Simulation summary

crystal  system  theory  remark  d_min(C_molecule–W_surface) [angstrom]  d_min(O_molecule–W_surface) [angstrom]  d_min(H_molecule–W_surface) [angstrom]  max. Δd/d_0 of the molecule's Ru-O bonds on adsorption [%]  net Bader charge of the adsorbed molecule [e]
clean W(110)  bis(acetylacetonato)dicarbonylruthenium adsorbed, 1.48 nm² of surface per supercell  r2SCAN+rVV10  crowded by its periodic images; the adsorbed molecule has a nearly broken bond  2.06  2.05  2.01  78  -3.84